Crystal & Space group & Functional & B_0 [GPa] \\
\hline
AlZnNO & Pca21 & MACE-MPA-0 (machine-learned potential) & 155 \\
Pd3Mg2Sb & P-3m1 & PET-MAD-S 1.6 (machine-learned potential) & 98 \\
ordered MoS0.5Se1.5 & Pmn21 & r2SCAN+rVV10 & 51 \\
Pb6STe5 & P-3m1 & DFT-PBEsol & 47 \\
CrMo2W & P4/mmm & SevenNet-0 (machine-learned potential) & 247 \\
BaIr2BAs & I4mm & PET-OMAD-S (machine-learned potential) & 91 \\
Zn20Fe2Ti & Fd-3m & DFT (r2SCAN) & 114 \\
AgCo2Nb4 & Cmmm & DFT-PBEsol & 210 \\